DFT results

Calculations on tetragonal NbRh<sub>2</sub>Cu (space group #123) with r2SCAN meta-GGA yield a bulk resistivity at room temperature of 12.2 micro-ohm cm. With r2SCAN meta-GGA, we obtain for Ag4CuSi (space group P4/mmm) a bulk resistivity at room temperature of 10.7 micro-ohm cm.